We ran r2SCAN meta-GGA on Sr2Rh3PtGa4 (P-4m2) and found that its bulk modulus B0 is 108 GPa.